With r²SCAN molecular dynamics, we obtain for the recoil ejection of HfF from the surface of amorphous HfO2 with 6.7 OH per nm², then modified (OH replaced by F: 5.0 per nm²) (kick along the outward normal to the group HfF as a whole, which has 3 Hf-O and 2 Hf-F bonds to the surface and whose Hf lies 1.91 Å below the highest atom, 1.19 nm² cell at 0 K, one trajectory after a recoil of 17.33 eV, the departing fragment being the kicked atoms with any ligands that hung on them, less any that have broken away) (remark: a learned potential made the glass) a fragment magnetic moment from atomic-sphere integration, t = 13.3 fs of 0.00 μ_B, a fragment magnetic moment from atomic-sphere integration, t = 26.8 fs of 0.00 μ_B, a fragment magnetic moment from atomic-sphere integration, t = 41.8 fs of 0.00 μ_B, a fragment magnetic moment from atomic-sphere integration, t = 64.3 fs of 0.00 μ_B, a fragment magnetic moment from atomic-sphere integration, t = 94.3 fs of 0.00 μ_B and a fragment magnetic moment from atomic-sphere integration, t = 130.3 fs of 0.00 μ_B.
With r²SCAN molecular dynamics, we obtain for the recoil ejection of Ga from the surface of Cl-covered GaN(0001), θ = 0.75 per top Ga atom (kick along the outward normal to the Ga atom, which has 3 Ga-N and 2 Ga-Cl bonds to the surface and lies 2.12 Å below the highest atom, 1.05 nm² cell at 0 K, one trajectory after a recoil of 7.093 eV, the departing fragment being the kicked atoms with any ligands that hung on them, less any that have broken away) (remark: may be off, as the trajectory didn't conserve energy well) a fragment magnetic moment from atomic-sphere integration, t = 219.34 fs of 0.00 μ_B, a fragment magnetic moment from atomic-sphere integration, t = 373.72 fs of 0.00 μ_B, a fragment magnetic moment from atomic-sphere integration, t = 424.24 fs of 0.00 μ_B and a fragment magnetic moment from atomic-sphere integration, t = 488.8 fs of 0.00 μ_B.
Calculations on the recoil ejection of Br from the surface of initially bare Si(100), with buckled dimers (p(2×2)), then modified (added Br: 8.5 per nm²) (kick along the outward normal to the Br atom, which has 1 Br-Si bond to the surface and is outermost, 1.18 nm² cell at 0 K, one trajectory after a recoil of 3.668 eV, the departing fragment being the kicked atoms with any ligands that hung on them, less any that have broken away) with r²SCAN molecular dynamics yield a fragment magnetic moment from atomic-sphere integration, t = 17.47 fs of 0.00 μ_B, a fragment magnetic moment from atomic-sphere integration, t = 38.66 fs of 0.00 μ_B, a fragment magnetic moment from atomic-sphere integration, t = 66.48 fs of 0.00 μ_B, a fragment magnetic moment from atomic-sphere integration, t = 126.1 fs of 0.08 μ_B, a fragment magnetic moment from atomic-sphere integration, t = 233.42 fs of 0.06 μ_B and a fragment magnetic moment from atomic-sphere integration, t = 281.12 fs of 0.08 μ_B.
Calculations on the recoil ejection of GaF from the surface of reconstructed OH-terminated amorphous InGaZnO$_4$ surface with 0.9 HF/nm² added (outward-normal kick to GaF (4× Ga-O surface bonds, Ga at −1.70 Å relative to the highest atom), 1.16 nm² cell area, 0 K, one trajectory, 13.96 eV recoil, fragment comprising the kicked atoms and ligands that remained bound to them, less any that dissociated) with r²SCAN molecular dynamics (remark: a learned potential made the glass) yield a fragment magnetic moment from atomic-sphere integration, t = 95.8 fs of 0.00 μ_B, a fragment magnetic moment from atomic-sphere integration, t = 122.51 fs of 0.00 μ_B, a fragment magnetic moment from atomic-sphere integration, t = 148.01 fs of 0.00 μ_B, a fragment magnetic moment from atomic-sphere integration, t = 170.51 fs of 0.01 μ_B and a fragment magnetic moment from atomic-sphere integration, t = 196.01 fs of 0.00 μ_B.
With r²SCAN molecular dynamics, we obtain for the recoil ejection of AlO from the surface of initially clean Al(110) with 1.1 O atoms added per nm² (single trajectory, E$_{recoil}$ = 6.105 eV, whole-group kick of AlO (shared ligands counted) outward along the normal, 6 Al-Al + 2 O-Al anchoring bonds, Al depth 0.43 Å below the highest atom, 0.90 nm² cell at 0 K, departing fragment = kicked atoms + attached ligands − anything broken off) a fragment magnetic moment from atomic-sphere integration, t = 9.97 fs of 0.00 μ_B, a fragment magnetic moment from atomic-sphere integration, t = 20.9 fs of 0.00 μ_B, a fragment magnetic moment from atomic-sphere integration, t = 34.32 fs of 0.00 μ_B, a fragment magnetic moment from atomic-sphere integration, t = 50.14 fs of 0.00 μ_B, a fragment magnetic moment from atomic-sphere integration, t = 64.28 fs of 0.00 μ_B and a fragment magnetic moment from atomic-sphere integration, t = 80.74 fs of 0.00 μ_B.
Calculations on the recoil ejection of Cu from the surface of initially clean Cu(111) with 1.5 H atoms added per nm² (kick along the outward normal to the Cu atom, which has 9 Cu-Cu and 1 Cu-H bonds to the surface and lies 0.96 Å below the highest atom, 0.66 nm² cell at 0 K, one trajectory after a recoil of 4.851 eV, the departing fragment being the kicked atoms with any ligands that hung on them, less any that have broken away) with r²SCAN molecular dynamics yield a fragment magnetic moment from atomic-sphere integration, t = 13.99 fs of 0.00 μ_B, a fragment magnetic moment from atomic-sphere integration, t = 27.19 fs of 0.00 μ_B, a fragment magnetic moment from atomic-sphere integration, t = 42.59 fs of 0.00 μ_B, a fragment magnetic moment from atomic-sphere integration, t = 60.19 fs of 0.00 μ_B, a fragment magnetic moment from atomic-sphere integration, t = 82.19 fs of 0.00 μ_B and a fragment magnetic moment from atomic-sphere integration, t = 108.59 fs of 0.00 μ_B.